Calculated properties

Calculations on solid Ti(C13H19)2 (C13H19 has SMILES C=C(C)[CH-]C1=CCC2CC1C2(C)C) (molecular solid, space group P212121, 8 formula units in the primitive cell) with rev-vdW-DF2 yield a ⟨Ti–C⟩ of 2.261 Å, a shortest H···H contact between neighboring molecules of 2.00 Å, a minimum intermolecular C–H distance of 2.63 Å and a shortest C···C contact between neighboring molecules of 3.42 Å.